VAg₂PO₆ (C2/m) by HSE => calculated smallest direct gap 3.452 eV